Calculated properties

LAK on r2SCAN geometries run on low-density amorphous InGaZnO4 (4.75 g/cm³), Ga atom (bonded to 4 O; 3.60 Å from the defect) at an O vacancy holding one H (charge -1; as H on metal; the missing O was bonded to 1 In, 1 Ga and 1 Zn; nearest metals Zn at 1.6 Å, Ga at 2.0 Å, In at 2.5 Å, Ga at 3.2 Å and Zn at 3.7 Å) (remark: such values missed their lab check; a learned potential made the glass; metals trap two of the electrons, and in HSE06 such forms are almost never as stable as charge +1) finished: C_Q(⁷¹Ga) = -12.7 MHz
DFT-r2SCAN run on a-Ga2O3, Ga atom (bonded to 6 O; to 5 O without the defect; 3.50 Å from the defect) at interstitial H (charge -1; as a hydroxyl; nearest metals Ga at 2.4 Å, Ga at 2.4 Å, Ga at 2.8 Å, Ga at 3.2 Å and Ga at 3.4 Å) (remark: such values missed their lab check; a learned potential made the glass; metals trap two of the electrons, and in HSE06 such forms are almost never as stable as charge +1; includes a lasting rearrangement of the glass) finished: C_Q(⁷¹Ga) = 17.0 MHz, asymmetry ηQ of the quadrupole coupling tensor = 0.63
DFT-r2SCAN run on amorphous phase of In-Ga-Zn-O with 1:3:2 cation stoichiometry, Ga atom (bonded to 4 O; 3.58 Å from the defect) at interstitial H (charge -1; as H on metal; nearest metals In at 1.8 Å, Zn at 2.2 Å, Zn at 2.9 Å, Zn at 2.9 Å and Ga at 3.1 Å) (remark: such values missed their lab check; a learned potential made the glass; usually not the lowest form at this charge; includes a lasting rearrangement of the glass) finished: C_Q(⁷¹Ga) = 21.9 MHz, asymmetry ηQ of the quadrupole coupling tensor = 0.19
DFT-r2SCAN run on amorphous phase of In-Ga-Zn-O with 1:2:1 cation stoichiometry, Ga atom (bonded to 4 O; 2.83 Å from the defect) at an O vacancy (charge +2; the missing O was bonded to 3 Ga; nearest metals Ga at 2.5 Å, Ga at 2.6 Å, Ga at 2.8 Å, Zn at 3.5 Å and Ga at 3.6 Å) (remark: such values missed their lab check; a learned potential made the glass; includes a lasting rearrangement of the glass) finished: C_Q(⁷¹Ga) = 33.1 MHz, asymmetry ηQ of the quadrupole coupling tensor = 0.29